First-principles data

Q: What does rev-vdW-DF2 give for substitutional Sn at the Si site 0.4 Å below the Sc-terminated ScSi(010) surface (axis convention c < a < b) (remark: this method missed its lab check on pure metals)?
A: The ΔE_sub for host + α-Sn(s) → Sn-substituted host + Si(s) is 0.40 eV.

Q: What does BEEF-vdW on rescaled rev-vdW-DF2 geometries give for Ir in place of one Pd atom 2.3 Å below the Pd(111) surface (remark: the same calculation in rev-vdW-DF2 missed its lab check on pure metals)?
A: The Ir_Pd defect formation energy with chemical potentials from solid Ir and solid Pd is 0.51 eV and the E_seg (vs. equivalent site 4.5 Å deep, negative when this site is preferred) is 0.03 eV.

Task: estimate the RPBE on rescaled rev-vdW-DF2 geometries result for Ir in place of one Al atom 2.1 Å below the Al/Co-terminated CoAl(110) surface (remark: the same calculation in rev-vdW-DF2 missed its lab check on pure metals; magnetic, but relaxed without spin).
Answer: Ir_Al defect formation energy with chemical potentials from solid Ir and solid Al 1.82 eV and E_seg (vs. equivalent site 4.1 Å deep, negative when this site is preferred) -0.34 eV

Task: estimate the RPBE on rescaled rev-vdW-DF2 geometries result for one silver atom incorporated substitutionally on the silicon sublattice of TiSi₂ (C54 phase) 4.6 Å below the Si/Ti-terminated (131) surface (c > b > a cell setting) (remark: the same calculation in rev-vdW-DF2 missed its lab check on pure metals).
Answer: Ag_Si defect formation energy with chemical potentials from solid Ag and solid Si 2.27 eV

Q: What does rev-vdW-DF2 give for Co/Si-terminated CoSi(100) with one Co atom 3.0 Å below the surface replaced by Ir (remark: this method missed its lab check on pure metals; the clean slab may be magnetic)?
A: The substitution energy of Ir for Co relative to solid Ir and ferromagnetic bulk Co is 0.21 eV.

Q: What does r2SCAN+rVV10 on rescaled rev-vdW-DF2 geometries give for Nb in place of one Ru atom in the top plane of the Ru(0001) surface (remark: the same calculation in rev-vdW-DF2 missed its lab check on pure metals)?
A: The Nb_Ru defect formation energy with chemical potentials from solid Nb and solid Ru is -1.04 eV and the E_seg (vs. equivalent site 4.2 Å deep, negative when this site is preferred) is -0.50 eV.

Q: What does RPBE on rescaled rev-vdW-DF2 geometries give for a single Mg_Si substitutional defect in the first atomic layer of tetragonal MoSi₂(110) with mixed Mo/Si termination (remark: the same calculation in rev-vdW-DF2 missed its lab check on pure metals)?
A: The Mg_Si defect formation energy with chemical potentials from solid Mg and solid Si is 0.23 eV and the E_seg (vs. equivalent site 4.5 Å deep, negative when this site is preferred) is -1.28 eV.

Task: estimate the PBEsol on r2SCAN geometries result for amorphous Ti₃₅Al₁₅N₅₀ with one Ti atom replaced by Re (site-averaged) (remark: not checked against measurements; a learned potential made the glass).
Answer: substitution energy relative to bulk Re and bulk Ti 3.23 eV

Task: estimate the r2SCAN+rVV10 on rescaled rev-vdW-DF2 geometries result for Rh in place of one Ru atom 0.2 Å below the Ru/Si-terminated CsCl-type RuSi(110) surface (remark: the same calculation in rev-vdW-DF2 missed its lab check on pure metals).
Answer: Rh_Ru defect formation energy with chemical potentials from solid Rh and solid Ru -0.46 eV and E_seg (vs. equivalent site 4.2 Å deep, negative when this site is preferred) -0.47 eV

Task: estimate the RPBE on rescaled rev-vdW-DF2 geometries result for Pd substituting for one Ni atom at a depth of 0.2 Å in Al/Ni-terminated NiAl(110) (remark: the same calculation in rev-vdW-DF2 missed its lab check on pure metals).
Answer: substitution energy of Pd for Ni relative to solid Pd and ferromagnetic bulk Ni -0.73 eV and E_seg (vs. equivalent site 4.2 Å deep, negative when this site is preferred) -0.52 eV

Q: What does RPBE on r2SCAN geometries give for V on Ta's site in amorphous Ni50Ta50 (mean over sites) (remark: not checked against measurements; a learned potential made the glass; only 2 sites gave a value)?
A: The substitution energy relative to bulk V and bulk Ta is -0.04 eV.

Task: estimate the r2SCAN+rVV10 on rescaled rev-vdW-DF2 geometries result for Zr substituting for one Pt atom at a depth of 2.3 Å in Pt(111) (remark: the same calculation in rev-vdW-DF2 missed its lab check on pure metals).
Answer: Zr_Pt defect formation energy with chemical potentials from solid Zr and solid Pt -5.16 eV and E_seg (vs. equivalent site 4.6 Å deep, negative when this site is preferred) -0.50 eV

Task: estimate the PBEsol on r2SCAN geometries result for amorphous W₄N with one W atom replaced by K (site-averaged) (remark: not checked against measurements; a learned potential made the glass).
Answer: substitution energy relative to bulk K and bulk W 5.70 eV

Q: What does r2SCAN+rVV10 on rescaled rev-vdW-DF2 geometries give for a stepped Mo(321) slab with one Pd-for-Mo substitution in its topmost atomic plane (remark: the same calculation in rev-vdW-DF2 missed its lab check on pure metals)?
A: The Pd_Mo defect formation energy with chemical potentials from solid Pd and solid Mo is -0.77 eV and the E_seg (vs. equivalent site 4.0 Å deep, negative when this site is preferred) is -1.67 eV.

Task: estimate the RPBE on rescaled rev-vdW-DF2 geometries result for Ti in place of one Si atom in the top plane of the Si/Ti-terminated TiSi(210) surface (axes b < c < a) (remark: the same calculation in rev-vdW-DF2 missed its lab check on pure metals).
Answer: Ti_Si defect formation energy with chemical potentials from solid Ti and solid Si 2.52 eV and E_seg (vs. equivalent site 5.0 Å deep, negative when this site is preferred) -0.11 eV

Task: estimate the PBEsol on r2SCAN geometries result for Sb on W's site in amorphous WSi2 (mean over sites) (remark: not checked against measurements; a learned potential made the glass).
Answer: substitution energy relative to bulk Sb and bulk W 2.83 eV

Q: What does BEEF-vdW on rescaled rev-vdW-DF2 geometries give for H substituting for one Rh atom at a depth of 4.3 Å in Al/Rh-terminated RhAl(110) (side-of-vacancy site for H, vacancy formation energy included) (remark: the same calculation in rev-vdW-DF2 missed its lab check on pure metals)?
A: The defect formation energy of substitutional H at Rh site, referenced to gaseous ½ H₂ and elemental solid Rh is 3.01 eV.

Q: What does RPBE on r2SCAN geometries give for Re on Ru's site in amorphous Ru80P20 (mean over sites) (remark: not checked against measurements; a learned potential made the glass)?
A: The substitution energy relative to bulk Re and bulk Ru is -0.11 eV.

Task: estimate the rev-vdW-DF2 result for Sn in place of one Ru atom in the top plane of the Al/Ru-terminated RuAl(110) surface (remark: this method missed its lab check on pure metals).
Answer: ΔE_sub for host + α-Sn(s) → Sn-substituted host + Ru(s) -1.07 eV and E_seg (vs. equivalent site 4.2 Å deep, negative when this site is preferred) -2.46 eV

Q: What does RPBE on rescaled rev-vdW-DF2 geometries give for a single Nb-for-Ti substitution in the uppermost atomic plane of Ti(0001) (remark: the same calculation in rev-vdW-DF2 missed its lab check on pure metals; magnetic, but relaxed without spin)?
A: The Nb_Ti defect formation energy with chemical potentials from solid Nb and solid Ti is 0.32 eV.

Q: What does PBEsol on r2SCAN geometries give for amorphous TaB₂ with one Ta atom replaced by Pt (site-averaged) (remark: not checked against measurements; a learned potential made the glass)?
A: The substitution energy relative to bulk Pt and bulk Ta is 1.87 eV.

Task: estimate the RPBE on rescaled rev-vdW-DF2 geometries result for substitutional Zr at the Nb site 0.7 Å below the Si-terminated NbSi₂(101̄2) surface (remark: the same calculation in rev-vdW-DF2 missed its lab check on pure metals).
Answer: Zr_Nb defect formation energy with chemical potentials from solid Zr and solid Nb -0.11 eV and E_seg (vs. equivalent site 4.1 Å deep, negative when this site is preferred) -0.34 eV

Q: What does RPBE on rescaled rev-vdW-DF2 geometries give for Ti in place of one Si atom in the top plane of the Si-terminated ZrSi2(021) surface (axes c < a < b) (remark: the same calculation in rev-vdW-DF2 missed its lab check on pure metals; magnetic, but relaxed without spin)?
A: The Ti_Si defect formation energy with chemical potentials from solid Ti and solid Si is 1.54 eV and the E_seg (vs. equivalent site 5.6 Å deep, negative when this site is preferred) is 0.46 eV.

Task: estimate the BEEF-vdW on rescaled rev-vdW-DF2 geometries result for Ta in place of one Ni atom 4.0 Å below the ferromagnetic Ni(111) surface (remark: the same calculation in rev-vdW-DF2 missed its lab check on pure metals).
Answer: substitution energy of Ta for Ni relative to solid Ta and ferromagnetic bulk Ni -0.87 eV

Q: What does RPBE on r2SCAN geometries give for amorphous Ru₃₇Ta₃₇N₂₆ with one Ta atom replaced by B (site-averaged) (remark: not checked against measurements; a learned potential made the glass; only 2 sites gave a value)?
A: The substitution energy relative to bulk B and bulk Ta is 1.86 eV.

Task: estimate the PBEsol on r2SCAN geometries result for amorphous Ru₃₇Ta₃₇N₂₆ with one Ru atom replaced by P (site-averaged) (remark: not checked against measurements; a learned potential made the glass; only 2 sites gave a value).
Answer: substitution energy relative to bulk P and bulk Ru -1.09 eV

Q: What does rev-vdW-DF2 give for Pd in place of one Co atom 4.0 Å below the ferromagnetic Co(0001) surface (remark: this method missed its lab check on pure metals)?
A: The substitution energy of Pd for Co relative to solid Pd and ferromagnetic bulk Co is 0.38 eV.

Q: What does RPBE on r2SCAN geometries give for amorphous Ni₅₀Ta₅₀ with one Ni atom replaced by Ta (site-averaged) (remark: not checked against measurements; a learned potential made the glass; only 2 sites gave a value)?
A: The substitution energy relative to bulk Ta and bulk Ni is 0.98 eV.

Q: What does RPBE on rescaled rev-vdW-DF2 geometries give for substitutional Zr on one Si site 2.5 Å below the Si-terminated (112) surface of tetragonal WSi₂ (remark: the same calculation in rev-vdW-DF2 missed its lab check on pure metals; metastable, as a structure with a displaced host atom lies lower)?
A: The Zr_Si defect formation energy with chemical potentials from solid Zr and solid Si is 1.24 eV and the E_seg (vs. equivalent site 4.4 Å deep, negative when this site is preferred) is -0.17 eV.

Task: estimate the r2SCAN+rVV10 on rescaled rev-vdW-DF2 geometries result for Sc_Ta in ε-TaN(101̄1) (N termination, site depth 0.6 Å) (remark: the same calculation in rev-vdW-DF2 missed its lab check on pure metals).
Answer: Sc_Ta defect formation energy with chemical potentials from solid Sc and solid Ta -1.98 eV and E_seg (vs. equivalent site 3.7 Å deep, negative when this site is preferred) -0.71 eV

Task: estimate the r²SCAN result for amorphous Hf₄₁Si₁₁N₄₈ with one Hf atom replaced by Be (site-averaged) (remark: not checked against measurements; a learned potential made the glass).
Answer: substitution energy relative to bulk Be and bulk Hf 2.03 eV

Q: What does RPBE on rescaled rev-vdW-DF2 geometries give for Si/Ti-terminated Ti₅Si₃(0001) with one Si atom 5.1 Å below the surface replaced by Ag (remark: the same calculation in rev-vdW-DF2 missed its lab check on pure metals)?
A: The Ag_Si defect formation energy with chemical potentials from solid Ag and solid Si is 2.83 eV.